optB88-vdW gives an atomically thin sheet of ordered WS1.5Se0.5 in Cm (layer number N = 1) (remark: doubtful) an electron affinity χ of 4.15 eV.
LDA predicts that the (100) surface of AlSnS2 in I4/mcm (11.7 Å film) (remark: doubtful) has a work function of 4.27 eV.
HSE06 gives the (10-10) C14 YRu2 surface (slab thickness = 4.5 Å) a calculated E_gap of 0.00 eV. Experiment gives bulk YRu2 (C14, P63/mmc) a band gap of 0 eV (a metal, no gap).
HSE06 gives the (100) Sc2Pd2Sn surface in P4/mbm (slab thickness = 11.2 Å) a calculated E_gap of 0.00 eV.